Calculated properties

Within PBE, a (10-10)-oriented film of MoC (~10 Å thick, outermost C replaced by P) is found to have a near-Fermi-level density of states (DOS, window half-width ≈ 0.2 eV) of 0.541 states/eV per atom. Within r2SCAN, the (0 0 1) surface of orthorhombic ThPd [Pnma] (d_slab = 8.7 Å) (remark: doubtful) is found to have a near-Fermi-level density of states (DOS, window half-width ≈ 0.2 eV) of 1.035 states/eV per atom. Within LDA, the (100) surface of D023 HfAl3 [I4/mmm] (7.9 Å film) is found to have a near-Fermi-level density of states (DOS, window half-width ≈ 0.2 eV) of 0.511 states/eV per atom. The (11-20) surface of Zr2CSn MAX phase [P63/mmc] (d_slab = 8.4 Å) was studied in PBE, where its near-Fermi-level density of states (DOS, window half-width ≈ 0.2 eV) equals 0.509 states/eV per atom.